At the transition-state theory on HSE06-D3(BJ)//r2SCAN+rVV10 level, (cyclopentadienyl)tris(dimethylamido)hafnium adsorbed on a full inhibitor layer of octylphosphonic acid (bound by OctPO3H2 + OH* → PC8H17O3* + H* + H2O; 5.0 per nm²), less one molecule per cell, on a-HfO2 slab with 6.7 surface OH per nm² (surface cell area 1.19 nm²) (remark: not checked against measurements; one patch of a glass that a learned potential made; the reference layer relaxed to a lower form; with estimated vibrations) shows a base-10 logarithm of the rate constant for desorption of the intact molecule in s⁻¹ at 150 °C of 11.6. According to transition-state theory on HSE06-D3(BJ)//r2SCAN+rVV10, MoO2Cl2 adsorbed on a full inhibitor layer of phenol (bound by phenol + OH* → C6H5O* + H2O; 4.1 per nm²) on amorphous SiO2 with 4.1 OH per nm² (1.45 nm² cell) (remark: not checked against measurements; one patch of a glass that a learned potential made; the slab has a lower form; with estimated vibrations) has a base-10 logarithm of the rate constant for desorption of the intact molecule in s⁻¹ at 250 °C of 11.9 and a base-10 logarithm of the rate constant for desorption of the intact molecule in s⁻¹ at 400 °C of 12.9. At the transition-state theory on rev-vdW-DF2//r2SCAN+rVV10 level, dimethylbis(methylcyclopentadienyl)hafnium adsorbed on a full inhibitor layer of bis(dimethylamino)dimethylsilane (bound by SiMe2(NMe2)2 → SiC4H12N* + C2H6N*; 1.3 per nm²) on clean (110) facet of W (surface cell area 1.48 nm²) (remark: not checked against measurements; with estimated vibrations) shows a base-10 logarithm of the rate constant for desorption of the intact molecule in s⁻¹ at 150 °C of 12.8. At the transition-state theory on r2SCAN+rVV10 level, tricarbonyl(trimethylenemethane)ruthenium adsorbed on TiN(111), with a full layer of NH in the places of the next N (0.93 nm² cell) (remark: not checked against measurements) shows a base-10 logarithm of the rate constant for desorption of the intact molecule in s⁻¹ at 150 °C of 12.1. According to transition-state theory on optB88-vdW//r2SCAN+rVV10, bis(ethylcyclopentadienyl)ruthenium adsorbed on a full inhibitor layer of butyltrihydroxysilane (bound by Si(nBu)(OH)3 → SiC4H11O3* + ½ H2; 5.4 per nm²) on clean (111) facet of Cu (surface cell area 1.48 nm²) (remark: not checked against measurements; the reference layer relaxed to a lower form; with estimated vibrations) has a base-10 logarithm of the rate constant for desorption of the intact molecule in s⁻¹ at 150 °C of 11.2 and a base-10 logarithm of the rate constant for desorption of the intact molecule in s⁻¹ at 250 °C of 12.6.